First-principles data

Within WC, the point defect Nb_{Sn} in Ba3MnO9Sn2 [P-3m1] (1 in 4) is found to have a net spin magnetic moment per cell of 7 Bohr magnetons and a maximum local spin moment of 3.105 Bohr magnetons.

Within r²SCAN, Ge4Mo2V3Zr [Amm2] is found to have a B0 of 179 GPa.

Within r²SCAN+SOC, the point defect In_{Ge} in GeTi2 [I4/mcm] (1 in 8) is found to have a DOS within ~0.4 eV of EF of 0.652 states/eV per atom.

S5TeZn6 [C2] was studied in DFT-LDA (remark: doubtful: it includes the strain energy of another functional's geometry), where its ΔEf equals -0.8 eV/atom.